{"compound": "Zn12Ti", "space_group": "I4/mmm", "method": "a learned potential, at 300 K with vibrations, on a structure that the potential relaxed and DFT didn't", "volume at 300 K with vibrations by a learned potential [Å³ per atom]": 15.04}